First-principles data

## BiMg2O4 (Fd-3m)
r²SCAN results
pressure coefficient of the highest-frequency mode: 6.4 cm-1/GPa
mode gamma of the highest-energy phonon: 1.37
minimum mode Grüneisen parameter γ_min (ω ≥ 50 cm-1): -1.2
incompressibility: 134 GPa

## silver manganese phosphate (AgMnPO4) (P-1)
r²SCAN+U results
magnetic moment: 0.0 μ_B/atom

## Y3Rh3Ga8 (Immm)
r²SCAN results
F_vib(50 K): 27 meV per atom
F_vib(100 K): 23 meV per atom
F_vib(200 K): 3 meV per atom
F_vib(298 K): -28 meV per atom
F_vib(600 K): -169 meV per atom
F_vib(1000 K): -414 meV per atom

## strontium sulfate (SrSO4) (P21/c)
r²SCAN results
mean vibrational wavenumber of the Sr sublattice: 130 cm^-1
mean vibrational wavenumber of the S sublattice: 688 cm^-1
mean vibrational wavenumber of the O sublattice: 504 cm^-1